Calculated properties

bare Mo(110) against amorphous Si3N4 having 4.3 NH2 and 4.3 NH sites per nm², initial uptake of bis(ethylbenzene)molybdenum after the inhibitor acetic acid (100 Pa; a layer with a one-molecule gap in each cell wherever it stays), under 10 Pa of precursor by transition-state theory on optB88-vdW//r²SCAN+rVV10 (no better than guessing on published processes) (remark: r2SCAN+rVV10 missed its lab check on sticking probabilities; first steps on ideal surfaces, not a film's selectivity; one patch of a glass that a learned potential made; the limits are for a further step that takes 1 s or no time; the slab has a lower form; this approach missed its lab check on selectivity; uptake on Si3N4 is rough) => lower limit of log10 of the uptake rate on Mo(110) over that on Si3N4 (150 °C) 0.0, upper limit of log10 of the uptake rate on Mo(110) over that on Si3N4 (150 °C) 13.7